Within hybrid DFT (HSE06), C$_8$H$_4$F$_4$N$_2$O$_4$ in #15 is found to have a calculated bandgap energy of 3.9 eV.

Within DFT (r2SCAN), Ca$_3$Ni$_2$Pd$_7$ in #166 is found to have a max. atomic-sphere spin moment m$_s$ of 0.78 μB.

Within DFT (r2SCAN), Co$_5$Ni$_3$Al$_{18}$ in #8 is found to have a C11 of 299 GPa, a C12 of 81.2 GPa, a C13 of 71.7 GPa, a C22 of 279 GPa, a C23 of 65.5 GPa and a C33 of 250 GPa.

LuOsB$_2$ in #62 was studied in DFT (r2SCAN), where its formation energy equals -0.7 eV per atom.